DFT results

## Y₂HfSi (P4/mbm)
r2SCAN results
maximum atomic magnetic moment μ_max: 0.53 μB
magnetization: 0.03 T
absolute spin polarisation at the Fermi level: 7 %
ferromagnetic stabilization energy relative to the lowest competing magnetic order: -68.3 meV per magnetic atom